| Compound | Symmetry | Method | Bulk modulus K [GPa] |
|---|---|---|---|
| Sb6 Sn1 | R3̄m | r2SCAN+rVV10 | 62 |
| Rb2Sc5MgIr8Ge2 | I4/mmm | r2SCAN+rVV10 | 62 |
| Fe5 Ge4 Na4 O24 Si3 | P1 | r2SCAN+U | 97 |
| AlGeTaO6 | P42nm | r2SCAN+rVV10 | 251 |
| As1 In1 O3 | Pnma | r²SCAN | 124 |
| F6 Pd1 Zn1 | R3̄ | r2SCAN+rVV10 | 52 |
| Al1 Lu1 Mg1 O4 | Pnma | r²SCAN | 194 |
| Bi1 La1 Pb1 Y1 | Cmcm | r²SCAN | 54 |
| B2 Ca1 O6 Ti1 | R3̄ | r²SCAN | 132 |
| As1 H4 Si2 | R3̄ | r²SCAN | 4 |
| As2 K1 Rh2 | I4/mmm | r²SCAN | 53 |
| Al1 B8 Li1 | Pmn2₁ | r²SCAN | 160 |